glassy Ga2O3, O atom (bonded to 4 Ga at 1.96 to 2.28 Å), defect-free, melt-quenched sample 1 | HSE06 on r2SCAN geometries (remark: such values missed their lab check; a learned potential made the glass) | ¹⁷O QCC (C_Q) 2.59 MHz
elementary step cyclo[C(CH(CH3)2)CH2CH2C(CH3)CHCH]* -> cyclo[C(CH(CH3)2)CHCH2C(CH3)CHCH]* + H* on the Ru(10-15) surface | r2SCAN+rVV10//rev-vdW-DF2 (remark: the same calculation in rev-vdW-DF2 missed its lab check) | barrier height from the adsorbed reactant to the transition state 0.17 eV | E_a,app (from the gas-phase reactant) -3.63 eV